Compound & Space group & Functional & ΔE$_{mix}$ vs. Pmm2 Al$_4$AsBi$_3$ and Pmm2 In$_4$AsBi$_3$ [meV atom⁻¹] \\
\hline
Al$_2$In$_2$AsBi$_3$ & #25 & N12 & 7.856 \\
Al3InAsBi3 & Pmm2, No. 25 & HSE06 & 6.312 \\